1. pyroxene SrMnGe₂O₆: r2SCAN+U (remark: without LO-TO splitting) highest optical phonon frequency at Γ 826 cm-1